Simulation summary

Crystal; Case; Functional; Remark; Result
clean W(110) surface; "C atom (in C6H5S; bonded to 2 C and S, and to W of the surface) of reacted PhSH (split into C6H5S (on W) and H (on W)), coverage 0.88 per nm²"; r2SCAN ΔSCF on r2SCAN+rVV10 geometries; "not checked against measurements; other products may be lower"; "core-level C 1s binding-energy shift (relative to C bonded to 2 C and S in gaseous PhSH, after adding the adsorbate-free surface's work function) -1.86 eV; initial-state part of the C 1s shift (relative to C bonded to 2 C and S in gaseous PhSH, after adding the adsorbate-free surface's work function) 1.27 eV; final-state (screening) part of the C 1s shift (relative to C bonded to 2 C and S in gaseous PhSH, after adding the adsorbate-free surface's work function) -3.13 eV"
Cl interstitial in an amorphous In-Ga mixed oxide (In:Ga = 3:1 by moles of metal); charge -1, as a chloride ion, with Cl bonded to In at 2.54 Å, In at 2.60 Å, Ga at 2.61 Å, In at 2.91 Å, In at 2.96 Å; r2SCAN meta-GGA; a learned potential made the glass; "highest harmonic LVM wavenumber of the defect in a rigid host 298 cm^-1; Bader charge on that Cl atom -0.69 e"
gaseous InEt2⁻; singlet, anion of: diethylindium; ωB97X-D3(BJ); -; "Hirshfeld charge on In -0.12 e; q_Hirshfeld per Et ligand -0.44 e"
gaseous TaH; name: tantalum monohydride; CCSD(T)//ωB97X-D3(BJ); "not checked against measurements; includes a large, rough spin-orbit shift; a ground state's spin is unsure"; "vertical IP 7.32 eV; adiabatic ionization energy 7.32 eV"